Calculated properties

Compound	Space group	System	Functional	Remark	Electronic density of states near the Fermi level (within about 0.4 eV) [states/eV per atom]
Nb₃MoSe₈	Pmm2, No. 25	under biaxial strain of +1.5% in the (010) plane	DFT-r2SCAN	doubtful: the k-mesh, or the interpolation on it, may be too coarse	0.600